Zr₂TiNi₄P₄ in #6 by DFT (r2SCAN) -> mean Bader charge on zirconium atoms 1.64 e, mean Bader charge on titanium atoms 1.49 e, mean Bader charge on nickel atoms -0.12 e, mean Bader charge on phosphorus atoms -1.08 e
MnVBr₄ in #10 by r2SCAN+U+rVV10 -> mean Bader charge on manganese atoms 1.35 e, mean Bader charge on vanadium atoms 1.35 e, mean Bader charge on bromine atoms -0.67 e
LaPd₄Se₂ in #136 by DFT (r2SCAN) -> mean Bader charge on lanthanum atoms 1.69 e, mean Bader charge on palladium atoms -0.13 e, mean Bader charge on selenium atoms -0.59 e
Ba₂Ni₂Ag in #71 by DFT (r2SCAN) -> mean Bader charge on barium atoms 1.06 e, mean Bader charge on nickel atoms -0.71 e, mean Bader charge on silver atoms -0.70 e